DFT results

According to SevenNet-l3i5 (machine-learned potential), the vanadium cobalt silicide VCoSi [F-43m] has a polycrystalline shear modulus in the Voigt-Reuss-Hill approximation of 41.05 GPa, an E_VRH of 116.0 GPa, a single-crystal elastic constant C11 of 270.5 GPa, a single-crystal elastic constant C12 of 197.6 GPa, a single-crystal elastic constant C44 of 44.42 GPa and a Hill-averaged Poisson ratio of 0.413.
At the PET-OMat-S (machine-learned potential) level, Fe5In2Si [Fmmm] (remark: not the ground state) shows a polycrystalline shear modulus in the Voigt-Reuss-Hill approximation of 45.23 GPa, an E_VRH of 120.1 GPa, a highest Γ-point phonon frequency of the simulation cell of 315.6 cm^-1, a Hill-averaged Poisson ratio of 0.328, a longitudinal wave speed c_L in a polycrystal of 4.673 km/s and a transverse elastic wave velocity in the polycrystal of 2.365 km/s.